{"compound": "monoclinic ZrO2", "space_group": "P21/c, monoclinic", "system": "Zr-site Li (Li_Zr), charge -2, spin 1/2, about C1 symmetry, nucleus: Zr with 7 O at 2.05 to 2.27 Å, 4.77 Å from the atom with the most spin", "method": "r²SCAN on HSE06 geometries", "remark": "this charge is never the stable one", "CQ(⁹¹Zr) [MHz]": -25.4, "Voronoi atomic spin population ρ [electrons]": 0.001}
{"compound": "ordered Hf0.5Zr0.5O2", "space_group": "Pc, monoclinic", "system": "vacancy–Ta defect pair (V_O–Ta_Hf), polar orthorhombic phase, Hf and Zr in alternate (001) planes, charge -2, spin 1/2, on the O site with 1 Hf and 2 Zr at a mean 2.11 Å, about C1 symmetry, nucleus: Zr with 6 O at 2.03 to 2.31 Å, 3.06 Å from the atom with the most spin", "method": "HSE06", "remark": "not checked against measurements", "CQ(⁹¹Zr) [MHz]": 22.5, "quadrupole asymmetry parameter": 0.86}